Calculated properties

Q: What does DFT-r2SCAN give for A15 AlMo$_{3}$?
A: The T$_{c}$ using a Morel–Anderson pseudopotential μ* of 0.10 is 0.33 K and the T$_{c}$ using a Morel–Anderson pseudopotential μ* of 0.16 is 0.00 K.

Q: What does DFT-r2SCAN give for the Ba-Zn compound BaZn$_{2}$ (C2/c, #15)?
A: The T$_{c}$ using a Morel–Anderson pseudopotential μ* of 0.10 is 2.7 K and the T$_{c}$ using a Morel–Anderson pseudopotential μ* of 0.16 is 1.4 K.

Task: estimate the PBEsol + SOC result for Sc$_{3}$As$_{2}$Te (I4/mmm, #139).
Answer: T$_{c}$ using a Morel–Anderson pseudopotential μ* of 0.10 0.00 K and T$_{c}$ using a Morel–Anderson pseudopotential μ* of 0.16 0.00 K

Task: estimate the PBEsol + SOC result for the Ca-Pt-Cd compound Ca$_{2}$Pt$_{2}$Cd (Immm, #71).
Answer: T$_{c}$ using a Morel–Anderson pseudopotential μ* of 0.10 0.00 K and T$_{c}$ using a Morel–Anderson pseudopotential μ* of 0.16 0.00 K

Q: What does DFT-r2SCAN give for L12 MgAg3 (Pm-3m)?
A: The T$_{c}$ using a Morel–Anderson pseudopotential μ* of 0.10 is 0.00 K and the T$_{c}$ using a Morel–Anderson pseudopotential μ* of 0.16 is 0.00 K.

Task: estimate the DFT-r2SCAN result for Co3Ge7 (Im-3m).
Answer: T$_{c}$ using a Morel–Anderson pseudopotential μ* of 0.10 0.00 K and T$_{c}$ using a Morel–Anderson pseudopotential μ* of 0.16 0.00 K

Task: estimate the DFT-r2SCAN result for Sc2Rh5ZnB2 (P4/mbm).
Answer: T$_{c}$ using a Morel–Anderson pseudopotential μ* of 0.10 0.20 K and T$_{c}$ using a Morel–Anderson pseudopotential μ* of 0.16 0.00 K

Task: estimate the DFT-r2SCAN result for ZrTiTe4 (P2/m).
Answer: T$_{c}$ using a Morel–Anderson pseudopotential μ* of 0.10 0.23 K and T$_{c}$ using a Morel–Anderson pseudopotential μ* of 0.16 0.00 K

Task: estimate the PBEsol + SOC result for fluorite-type PtGa2 (Fm-3m).
Answer: T$_{c}$ using a Morel–Anderson pseudopotential μ* of 0.10 2.6 K and T$_{c}$ using a Morel–Anderson pseudopotential μ* of 0.16 1.2 K

Task: estimate the DFT-r2SCAN result for YCuAl (P-62m).
Answer: T$_{c}$ using a Morel–Anderson pseudopotential μ* of 0.10 0.92 K and T$_{c}$ using a Morel–Anderson pseudopotential μ* of 0.16 0.15 K

Q: What does DFT-r2SCAN give for the titanium vanadium carbide Ti$_{3}$VC$_{4}$ (Cmmm, #65)?
A: The T$_{c}$ using a Morel–Anderson pseudopotential μ* of 0.10 is 4.7 K and the T$_{c}$ using a Morel–Anderson pseudopotential μ* of 0.16 is 1.4 K.

Q: What does PBEsol + SOC give for Bi$_{2}$SbTe (R$\bar{3}$m, #166)?
A: The T$_{c}$ using a Morel–Anderson pseudopotential μ* of 0.10 is 3.3 K and the T$_{c}$ using a Morel–Anderson pseudopotential μ* of 0.16 is 1.8 K.

Task: estimate the DFT-r2SCAN result for the iridium phosphide Ir$_{2}$P (Fm$\bar{3}$m, #225).
Answer: T$_{c}$ using a Morel–Anderson pseudopotential μ* of 0.10 0.00 K and T$_{c}$ using a Morel–Anderson pseudopotential μ* of 0.16 0.00 K

Q: What does DFT-r2SCAN give for the Sc-Ag-Ga compound Sc$_{3}$AgGa$_{5}$ (P$\bar{6}$2m, #189)?
A: The T$_{c}$ using a Morel–Anderson pseudopotential μ* of 0.10 is 8.0 K and the T$_{c}$ using a Morel–Anderson pseudopotential μ* of 0.16 is 4.8 K.

Q: What does DFT-r2SCAN give for YIr3B2 (P6/mmm)?
A: The T$_{c}$ using a Morel–Anderson pseudopotential μ* of 0.10 is 7.2 K and the T$_{c}$ using a Morel–Anderson pseudopotential μ* of 0.16 is 4.9 K.

Q: What does DFT-r2SCAN give for the Ni-Pt-Cu-Ga compound NiPtCuGa (Pmmm, #47)?
A: The T$_{c}$ using a Morel–Anderson pseudopotential μ* of 0.10 is 0.00 K and the T$_{c}$ using a Morel–Anderson pseudopotential μ* of 0.16 is 0.00 K.

Q: What does DFT-r2SCAN give for Cu3Si (Cmmm)?
A: The T$_{c}$ using a Morel–Anderson pseudopotential μ* of 0.10 is 0.32 K and the T$_{c}$ using a Morel–Anderson pseudopotential μ* of 0.16 is 0.00 K.

Task: estimate the PBEsol + SOC result for the W-Mo compound WMo$_{3}$ (P2/m, #10).
Answer: T$_{c}$ using a Morel–Anderson pseudopotential μ* of 0.10 0.70 K and T$_{c}$ using a Morel–Anderson pseudopotential μ* of 0.16 0.00 K

Q: What does DFT-r2SCAN give for Nb4GaSnC2 (P-6m2)?
A: The T$_{c}$ using a Morel–Anderson pseudopotential μ* of 0.10 is 5.4 K and the T$_{c}$ using a Morel–Anderson pseudopotential μ* of 0.16 is 2.3 K.

Q: What does DFT-r2SCAN give for beta-WB (Cmcm)?
A: The T$_{c}$ using a Morel–Anderson pseudopotential μ* of 0.10 is 7.8 K and the T$_{c}$ using a Morel–Anderson pseudopotential μ* of 0.16 is 3.9 K.

Task: estimate the DFT-r2SCAN result for Rh$_{2}$Lu Laves phase.
Answer: T$_{c}$ using a Morel–Anderson pseudopotential μ* of 0.10 0.16 K and T$_{c}$ using a Morel–Anderson pseudopotential μ* of 0.16 0.00 K

Task: estimate the DFT-r2SCAN result for the Sr-Pd compound SrPd$_{5}$ (P6/mmm, #191).
Answer: T$_{c}$ using a Morel–Anderson pseudopotential μ* of 0.10 0.30 K and T$_{c}$ using a Morel–Anderson pseudopotential μ* of 0.16 0.00 K

Q: What does PBEsol + SOC give for MgPt5As (P4/mmm)?
A: The T$_{c}$ using a Morel–Anderson pseudopotential μ* of 0.10 is 0.00 K and the T$_{c}$ using a Morel–Anderson pseudopotential μ* of 0.16 is 0.00 K.

Task: estimate the DFT-r2SCAN result for the palladium indium selenide Pd$_{8}$In$_{2}$Se (P4/mmm, #123).
Answer: T$_{c}$ using a Morel–Anderson pseudopotential μ* of 0.10 0.00 K and T$_{c}$ using a Morel–Anderson pseudopotential μ* of 0.16 0.00 K

Q: What does PBEsol + SOC give for the W-Rh compound WRh$_{3}$ (P6$_{3}$/mmc, #194)?
A: The T$_{c}$ using a Morel–Anderson pseudopotential μ* of 0.10 is 0.61 K and the T$_{c}$ using a Morel–Anderson pseudopotential μ* of 0.16 is 0.00 K.

Task: estimate the DFT-r2SCAN result for the strontium palladium tin silicide SrPd$_{2}$SnSi (P4/nmm, #129).
Answer: T$_{c}$ using a Morel–Anderson pseudopotential μ* of 0.10 3.0 K and T$_{c}$ using a Morel–Anderson pseudopotential μ* of 0.16 1.5 K

Q: What does DFT-r2SCAN give for ZrB12 (Fm-3m)?
A: The T$_{c}$ using a Morel–Anderson pseudopotential μ* of 0.10 is 7.1 K and the T$_{c}$ using a Morel–Anderson pseudopotential μ* of 0.16 is 3.7 K.

Q: What does DFT-r2SCAN give for the Ba-Au-Al compound BaAuAl$_{2}$ (Cmcm, #63)?
A: The T$_{c}$ using a Morel–Anderson pseudopotential μ* of 0.10 is 0.61 K and the T$_{c}$ using a Morel–Anderson pseudopotential μ* of 0.16 is 0.00 K.

Q: What does DFT-r2SCAN give for the Ca-Ni-Rh compound Ca$_{2}$Ni$_{2}$Rh (Immm, #71)?
A: The T$_{c}$ using a Morel–Anderson pseudopotential μ* of 0.10 is 0.00 K and the T$_{c}$ using a Morel–Anderson pseudopotential μ* of 0.16 is 0.00 K.

Q: What does DFT-r2SCAN give for the Pd-In compound Pd$_{3}$In (Pm$\bar{3}$m, #221)?
A: The T$_{c}$ using a Morel–Anderson pseudopotential μ* of 0.10 is 0.00 K and the T$_{c}$ using a Morel–Anderson pseudopotential μ* of 0.16 is 0.00 K.

Q: What does DFT-r2SCAN give for antiperovskite SnSc$_{3}$C?
A: The T$_{c}$ using a Morel–Anderson pseudopotential μ* of 0.10 is 0.00 K and the T$_{c}$ using a Morel–Anderson pseudopotential μ* of 0.16 is 0.00 K.

Task: estimate the DFT-r2SCAN result for Pd6Sn2As (P-62m).
Answer: T$_{c}$ using a Morel–Anderson pseudopotential μ* of 0.10 0.00 K and T$_{c}$ using a Morel–Anderson pseudopotential μ* of 0.16 0.00 K